{"formula": "vitreous SiO2", "case": "reaction Si-O + CH3OH → Si-OCH3 + H-O of one molecule with one Si-O bond, IS, molecule beside a single 1.64 Å bond chosen for low E_TS, 4 O around the attacked Si and 2 Si around the leaving O, whose other bond lies at 128° to this one", "xc": "r2SCAN+rVV10", "remark": "a learned potential made the glass", "Si–O distance for the scissile bond (attacked to departing atom) [Å]": 1.64, "r(Si_attacked–O_molecule) [Å]": 4.28, "distance d(O–H) between the molecule's O and the H being transferred [Å]": 0.97, "r(leaving O···transferred H) [Å]": 3.74}
{"formula": "methylated silica glass (SiCOH) with three Si atoms for every two methyl groups (simulation cell Si27C18O45H54)", "case": "reaction Si-O + H2S → Si-SH + H-O of one molecule with one Si-O bond, reaction product at one 1.63 Å bond chosen for a low-energy saddle point, where the attacked Si had 4 O neighbours and the leaving O had 2 Si, its other bond lying at 126° to this one", "xc": "r2SCAN+rVV10", "remark": "the glass is a bond-switching model", "Si–O distance for the scissile bond (attacked to departing atom) [Å]": 3.76, "r(Si_attacked–S_molecule) [Å]": 2.13, "distance d(S–H) between the molecule's S and the H being transferred [Å]": 2.71, "r(leaving O···transferred H) [Å]": 0.97}